Computed values

r2SCAN meta-GGA run on Hf2AlN MAX phase, (20-21) slab finished: surface formation energy = 1.9 J/m^2